DFT results

Crystal & Symmetry & Method & Calculated minimum direct band gap (G0W0+SOC) [eV] & Calculated offset of the smallest direct gap above the band gap in G0W0 with SOC [eV] \\
\hline
Hf$_2$TiO$_6$ & Pbcn & G0W0@r2SCAN (with r2SCAN's spin-orbit coupling added) & 5.50 & 0.05 \\